DFT results

compound	space group	method	result
Zr3VSe8	C2/m	r2SCAN+rVV10	nearest-neighbour bond length d(V–Se) 2.57 Å; nearest-neighbour bond length d(Zr–Se) 2.68 Å
YCsSiS4	P2_1	r2SCAN+rVV10	nearest-neighbour bond length d(Si–S) 2.10 Å; nearest-neighbour bond length d(Y–S) 2.76 Å; nearest-neighbour bond length d(Cs–S) 3.43 Å
Ni2TeS	I-42d	r2SCAN meta-GGA	nearest-neighbour bond length d(Ni–S) 2.12 Å; nearest-neighbour bond length d(Ni–Te) 2.54 Å
Bi4Ba3Li4	Immm	r2SCAN+rVV10	nearest-neighbour spacing d(Li–Li) 3.00 Å; nearest-neighbour spacing d(Bi–Bi) 3.01 Å; nearest-neighbour bond length d(Li–Bi) 3.02 Å; nearest-neighbour bond length d(Ba–Bi) 3.49 Å; nearest-neighbour bond length d(Li–Ba) 3.57 Å
Ag5La3	Fdd2	r2SCAN meta-GGA	nearest-neighbour spacing d(Ag–Ag) 2.82 Å; nearest-neighbour bond length d(La–Ag) 3.11 Å
In3PbK3Br8	R-3m	r2SCAN+rVV10	nearest-neighbour bond length d(Pb–Br) 3.05 Å; nearest-neighbour bond length d(K–Br) 3.25 Å; nearest-neighbour bond length d(In–Br) 3.30 Å
PtSrF6	R-3	r2SCAN meta-GGA	nearest-neighbour bond length d(Pt–F) 1.94 Å; nearest-neighbour bond length d(Sr–F) 2.44 Å
GaZnPtIr	Pmmm	r2SCAN meta-GGA	nearest-neighbour bond length d(Ir–Ga) 2.63 Å; nearest-neighbour bond length d(Pt–Zn) 2.63 Å
Rh5HfGe	P4/mmm	r2SCAN meta-GGA	nearest-neighbour bond length d(Rh–Ge) 2.46 Å; nearest-neighbour bond length d(Hf–Rh) 2.76 Å; nearest-neighbour spacing d(Rh–Rh) 2.76 Å
Sn2AlAu3	Pm	r2SCAN meta-GGA	nearest-neighbour bond length d(Au–Al) 2.56 Å; nearest-neighbour bond length d(Au–Sn) 2.83 Å
PrAuSn	P63/mmc	r2SCAN meta-GGA	nearest-neighbour bond length d(Au–Sn) 2.71 Å; nearest-neighbour bond length d(Pr–Au) 3.40 Å
Mn2Li6O7	P-1	r2SCAN+U	nearest-neighbour bond length d(Mn–O) 1.84 Å; nearest-neighbour bond length d(Li–O) 1.88 Å
ReK3TeO8	R3m	r2SCAN meta-GGA	nearest-neighbour bond length d(Re–O) 1.72 Å; nearest-neighbour bond length d(Te–O) 1.82 Å; nearest-neighbour bond length d(K–O) 2.65 Å
Pd4Cu3Ge	I4/mmm	r2SCAN meta-GGA	nearest-neighbour bond length d(Pd–Cu) 2.59 Å; nearest-neighbour bond length d(Pd–Ge) 2.59 Å
Rb3(SeO4)2	C2	r2SCAN meta-GGA	nearest-neighbour bond length d(Se–O) 1.63 Å; nearest-neighbour bond length d(Rb–O) 2.86 Å
Ru2Ir3	C2/c	r2SCAN meta-GGA	nearest-neighbour spacing d(Ir–Ir) 2.66 Å; nearest-neighbour bond length d(Ru–Ir) 2.67 Å